First-principles data

Compound	Space group	measured	Functional	Formation energy [eV/atom]
Li2Ni15Sr2	#166	-	r2SCAN meta-GGA	-0.01
BaO6PdSe2	#15	-	r2SCAN meta-GGA	-1.40
KPt2Se3	#164	-	r2SCAN+rVV10	-0.71
CaPdSi	P21/c	-	revTPSS	-0.77
Ca3Ti2O7	I4/mmm	Ca3Ti2O7 (Cmc21): formation enthalpy -3950.5 kJ/mol (298 K)	HSE06 hybrid DFT	-3.19
BBeTa2	#11	-	r2SCAN meta-GGA	-0.64
beta-BaCu2S2	-	-	r2SCAN+rVV10	-1.14
HfZr7	Immm	-	r2SCAN meta-GGA	0.03
half-Heusler BiNiZr	-	-	r2SCAN+rVV10	-0.39
LaP2	#9	-	r2SCAN meta-GGA	-1.27
ClF5Mn3	#65	-	r2SCAN+U	-2.70
Cr8F48Mg3Sb	#2	-	r2SCAN+U+rVV10	-2.59
CoIn4LuSn	#123	-	r2SCAN+rVV10	-0.23
Y4TeS2	R-3m	-	r2SCAN+D4	-1.75
F24Mn16O3Te	#23	-	r2SCAN+U	-2.67
Zr3Sb	I-4	-	r2SCAN meta-GGA	-0.58